Simulation summary

## rearranged form of bare monoclinic HfO2(001), then modified (added HCl: 0.9 per nm²), recoil ejection of H from the surface, kick along the outward normal to the H atom, which has 1 H-O bond to the surface and is outermost, 1.06 nm² cell at 0 K, one trajectory after a recoil of 5.566 eV
r2SCAN molecular dynamics results
local moment μ_H (within atomic spheres, t = 1.82 fs): 0.00 μB
local moment μ_H (within atomic spheres, t = 4.69 fs): 0.27 μB
local moment μ_H (within atomic spheres, t = 9.85 fs): 0.35 μB
local moment μ_H (within atomic spheres, t = 17.45 fs): 0.38 μB